TlSe-type In$_{0.5}$Ga$_{0.5}$Te (under biaxial strain of +1% in the (110) plane) was studied in DFT-PBEsol, where its ΔE vs. the undeformed cell equals 1.173 meV atom⁻¹ and its mean in-plane stress σ$_∥$ (positive = tensile) equals 0.645 GPa. Within PET-OMat-S (machine-learned potential), bcc elemental barium (under biaxial strain of -1.5% in the (001) plane) is found to have a ΔE vs. the undeformed cell of -1.069 meV atom⁻¹ and a mean in-plane stress σ$_∥$ (positive = tensile) of 0.103 GPa. thallium cobalt trichloride (P6$_3$/mmc) (under biaxial strain of -0.8% in the (10$\bar{1}$0) plane) was studied in PET-OMat-S (machine-learned potential), where its ΔE vs. the undeformed cell equals 0.391 meV atom⁻¹ and its mean in-plane stress σ$_∥$ (positive = tensile) equals -0.320 GPa. Within r2SCAN+rVV10, RaAlInTe$_4$ (I222) (-1.2% uniaxial deformation along [100]) is found to have a ΔE vs. the undeformed cell of 0.835 meV atom⁻¹ and a longitudinal stress in uniaxial tension (+) or compression (−) of -0.588 GPa.